La3PdZn (C2/m), (110) surface, 10.4 Å film by SG4 => electron work function 2.74 eV
Zr₃TiTa₂Ge₄ (zirconium titanium tantalum germanide) (Amm2) by PBEsol+DMFT => max. long-lived d moment (PM state) 0.085 μB, largest unscreened (instantaneous) d-shell local moment 1.611 μB, mass enhancement factor 1.030
Ga₆Al₂AsSb₇ (P3m1), V_Ga⁰ (site 5 of 6), supercell of 48 atoms by r²SCAN => average outward relaxation of the first-neighbor shell around the defect -0.273 angstrom, max. displacement of host atoms 0.305 angstrom
Sb₂SSeTe, two-dimensional (2D) nanosheet by r²SCAN (remark: doubtful: the cell's symmetry or starting geometry may have kept it from a lower structure) => conduction band minimum below the vacuum level 4.91 eV